Simulation summary

According to one-shot HSE06 on r²SCAN+rVV10 orbitals and geometries, a free-standing (001) film of 6 cation layers cut from brookite (Pbca) TiO2 (indexed on a 9.2 × 5.4 × 5.1 Å cell, with 1 NH3 taken up on each face per 50 Å² cell) (remark: not checked against measurements) has an E_surf (mean of both faces, relative to the crystal and free NH3 at 0 K) of 0.7 J m-2 and an adsorption energy per NH3 relative to the bare film (negative if favorable) of -0.624 eV.

According to RPBE//rev-vdW-DF2, the fragmentation of adsorbed SiClN(CH3)2 into N(CH3)2 and SiCl adspecies on Si-terminated NbSi2(10-12) has an ETS − EIS, with the adsorbed reactant as initial state of 0.34 eV.

According to DFT (r2SCAN), a Ga atom (bonded to 5 O; 2.66 Å from the defect) at interstitial H (charge +1; as a hydroxyl; nearest metals Ga at 2.3 Å, Ga at 2.7 Å, In at 2.8 Å, Zn at 2.9 Å and In at 3.0 Å) in amorphous InGaZnO4 (cooled at 3 K/ps) (remark: such values missed their lab check; a learned potential made the glass; includes a lasting rearrangement of the glass) has a ⁷¹Ga quadrupole coupling constant (C_Q) of 7.2 MHz and a quadrupolar asymmetry of 0.80.

At the DFT (r2SCAN) level, substitutional sulfur on the oxygen site next to substitutional magnesium on the silicon site in alpha-quartz silicon(IV) oxide (P3221) (charge 0) (remark: such values missed their lab check) shows an O 1s binding energy shift relative to defect-free bulk in the initial-state approximation (single atom 4.2 Å from the defect centre) of 0.18 eV, a Si 2p binding energy shift relative to defect-free bulk in the initial-state approximation (single atom 4.4 Å from the defect centre) of 0.51 eV and an O 1s binding energy shift relative to defect-free bulk in the initial-state approximation (single atom 4.5 Å from the defect centre) of 0.04 eV.

At the DFT (PBEsol) level, W migration by the interstitial mechanism in diamond cubic Si (Fd-3m) (path: the lowest for long-range travel, charge 0) (remark: a change of spin could lower the barrier; the same calculation in r2SCAN missed its lab check) shows a ΔP_min, lowest principal value of the transition-state elastic dipole tensor less the orientational average of the ground-state one (P > 0 for expansion) of 6.1 eV, an intermediate principal component of the activation elastic dipole, saddle point minus orientation-averaged ground state (positive if it expands the crystal) of 10.3 eV and a largest principal value of the saddle-point elastic dipole tensor relative to the orientationally averaged ground-state dipole tensor (positive for lattice expansion) of 11.6 eV.

According to rev-vdW-DF2//r²SCAN+rVV10, the etch step (*Ge)3GeF + HF(g) → (*Ge)2GeF2 + *GeH (HF breaking the Ge-Ge back bond) on Ge(111) with a single hydrogen atom chemisorbed on each first-layer germanium atom (1.25 nm² cell) (remark: r2SCAN+rVV10 missed its lab check on barriers) has a barrier height ΔE‡ above the adsorbed pre-reaction complex of 1.93 eV, a relative TS energy (separated reactants = 0) of 1.50 eV and a reverse activation barrier of 1.16 eV.

At the r²SCAN ΔSCF on r²SCAN+rVV10 geometries level, a surface Ru atom (bonded to 9 Ru, and to Cl of the adsorbate; 1.2 Å below the adsorbate-free surface's top heavy atom) beside intact adsorbed BCl3 on Ru(0001)-(2×2) with 0.25 ML of O in hcp sites (coverage 0.99 per nm²) (remark: its lab check passed, but had no case like this; at best metastable, as a reacted form is lower) shows a binding energy of the Ru 3d5/2 photoemission line (zero at the Fermi level, calibrated using one measured line) of 279.59 eV, a Ru 3d5/2 binding energy shift relative to the substrate peak of -0.41 eV, an initial-state contribution to the substrate-referenced ruthenium 3d5/2 binding-energy shift of -0.36 eV and a final-state relaxation term in BE(Ru 3d5/2) − BE(substrate Ru 3d5/2) of -0.05 eV.

At the optB88-vdW//rev-vdW-DF2 level, the fragmentation of adsorbed SiH3CH3 into CH3 and SiH3 adspecies on Si-terminated TaSi2(10-12) (remark: the same calculation in rev-vdW-DF2 missed its lab check; only an estimate, as no saddle converged; a reactant or product has no intact minimum; further bonds break past the saddle) shows a transition-state level on the energy profile, with the gas-phase reactant as zero of 0.51 eV.

At the PBEsol on HSE06 geometries level, a hydrogen interstitial defect next to substitutional silicon on the hafnium site in monoclinic hafnium(IV) oxide (P21/c) (charge 0, spin 1/2, about C1 symmetry, nucleus: Hf with 7 O at 2.04 to 2.24 Å, 3.37 Å from the atom with the most spin) (remark: this charge is never the stable one) shows a net spin within the atom's Voronoi cell of 0.008 electrons.

At the vdW-DF2 level, CF2 adsorbed on bare Cu(100) (coverage 0.99 per nm², intact) (remark: the same calculation in r2SCAN+rVV10 missed its lab check) shows an adsorption energy E_ads (negative = exothermic) of -1.24 eV.

According to harmonic transition-state theory on optB88-vdW//rev-vdW-DF2, MoO2(CH3)I(ads) → MoO2I(ads) + CH3(ads) on Mo(110) (remark: the same calculation in rev-vdW-DF2 missed its lab check on barriers; the barrier may be too low, as DFT didn't follow the whole path) has a log10 of the forward rate constant in s⁻¹ at 200 °C of 10.0, a log10 of the forward rate constant in s⁻¹ at 300 °C of 10.5 and a log10 of the forward rate constant in s⁻¹ at 400 °C of 10.9.

According to DFT (r2SCAN), an O atom (bonded to 2 Ga and 2 Zn; 3.59 Å from the defect) at an O vacancy (charge 0; the missing O was bonded to 2 In and 1 Ga; nearest metals In at 1.6 Å, Ga at 1.9 Å, In at 2.0 Å, Ga at 3.2 Å and Ga at 3.2 Å) in amorphous mixed oxide of indium, gallium and zinc in the atomic proportions 1:3:2 (remark: not checked against measurements; a learned potential made the glass; with the core hole its sign may differ) has an initial-state contribution to the O 1s binding energy shift from the average over O atoms in the defect-free film of 0.77 eV and an initial-state ΔBE(O 1s) vs. the same atom without the defect of 0.09 eV.